Computed values

PBEsol gives SrAlInSnO$_{6}$ (R3, rhombohedral) (remark: doubtful) a directional harmonic mean hole mass ⟨1/m$_{h}$*⟩⁻¹ of 2.724 m₀.
r2SCAN gives KLiZnO$_{2}$ (P3m1, trigonal) an E$_{form}$ of -1.70 eV/atom.